DFT results

| formula | space group | method | remark | excess enthalpy over a mechanical mixture of Fm-3m AgBr and Fm-3m KBr [meV/atom] |
|---|---|---|---|---|
| KAgBr2 | P4/mmm | r2SCAN | doubtful: it includes the strain energy of another functional's geometry | 89.41 |